Calculated properties

## Mg2CdS3 in Fdd2, #43, F_{S} center, 16b site (0.01, 0.08, 0.88)
r2SCAN with HSE06 band edges results
number of unpaired electrons in the +1 charge state: 0.00
number of unpaired electrons in the 0 charge state: 1
number of unpaired electrons in the -1 charge state: 0.00